vdW-DF2 gives Cs2KIrH6 (space group Fm-3m) a ν (Hill average) of 0.276, a speed of sound (longitudinal, polycrystalline) of 3.139 km/s, a transverse sound velocity v_t of the polycrystalline aggregate of 1.746 km/s and a Debye characteristic temperature from elastic data of 219.9 K.

GGA-PBEsol predicts that RuNi₃Al₄ (space group No. 229) has a ν (Hill average) of 0.318, a speed of sound (longitudinal, polycrystalline) of 6.607 km/s, a transverse sound velocity v_t of the polycrystalline aggregate of 3.412 km/s and a Debye characteristic temperature from elastic data of 495.0 K.